PBEsol gives wurtzite ZnO with Ca on 25% of the cation sites ((0001) film at -3% biaxial strain, one quasi-random Zn36Ca12O48 cell, uniform polarization reversal through the layered hexagonal structure) (remark: the same calculation in r2SCAN+rVV10 missed its lab check; real films switch at far lower fields) an ideal coercive field from the steepest point of the switching energy profile, forward of 31.7 MV/cm and a theoretical intrinsic coercivity from the steepest slope of the polarization-reversal path, backward of 34.3 MV/cm.